Calculated properties

compound; space group; system; theory; remark; ΔHf (EF = E_VBM + Eg/2) [eV]; favored charge state for the Fermi level at the gap center [e]
ScAl7N8; Cm; Si on Sc's site, an ordered alloy, with the pure elements as reservoirs; rev-vdW-DF2 with HSE06 band edges; not checked against measurements; -0.01; 1